Simulation summary

SO2 adsorbed on amorphous SiO2 with 4.1 OH per nm², coverage 0.69 per nm², intact / RPBE-D3//r²SCAN+rVV10 (remark: the same calculation in r2SCAN+rVV10 missed its lab check; one small patch, and a learned potential made the glass; the surface is metastable, as it has a lower form; at best metastable, as a reacted form is lower in r2SCAN+rVV10) / adsorption energy (negative if bound) -0.58 eV